Computed values

Calculations on WMoS4 (P-6m2) with r²SCAN+rVV10 yield a G$_{Hill}$ of 41.41 GPa, an E$_{Hill}$ of 100.7 GPa, an elastic stiffness c11 of 244.0 GPa, an elastic stiffness c12 of 60.32 GPa, an elastic stiffness c13 of 10.14 GPa and an elastic stiffness c33 of 48.65 GPa.
Calculations on W$_2$NbTaGe$_2$Si$_6$ (Pm) (superlattice with a 1 + 1 repeat) with PET-MAD-S 1.6 (machine-learned potential) yield a G$_{Hill}$ of 146.9 GPa, an E$_{Hill}$ of 341.5 GPa, a Poisson's ratio ν$_H$ in the Hill approximation of 0.163, a polycrystalline P-wave velocity of 6.277 km s⁻¹, an aggregate shear-wave velocity V$_S$ of 3.985 km s⁻¹ and a θ$_D$^el of 537.6 K.
With PET-MAD-S 1.6 (machine-learned potential), we obtain for Mg$_2$Na$_2$SbAs (Pmma) (superlattice with a 1 + 1 repeat) a G$_{Hill}$ of 12.72 GPa, an E$_{Hill}$ of 33.35 GPa, a Poisson's ratio ν$_H$ in the Hill approximation of 0.310, a polycrystalline P-wave velocity of 3.789 km s⁻¹, an aggregate shear-wave velocity V$_S$ of 1.986 km s⁻¹ and a θ$_D$^el of 226.2 K.
Calculations on AgBaAs (P6$_3$/mmc) with r²SCAN yield a G$_{Hill}$ of 32.53 GPa, an E$_{Hill}$ of 80.27 GPa, an elastic stiffness c11 of 112.9 GPa, an elastic stiffness c12 of 35.43 GPa, an elastic stiffness c13 of 25.63 GPa and an elastic stiffness c33 of 68.73 GPa.